Simulation summary

1. Ba2ZrTiO6 (P4mm), at 6 GPa: rigid-ion Morse (force field) (remark: doubtful) enthalpy relative to the Pmm2 structure -13.30 meV/atom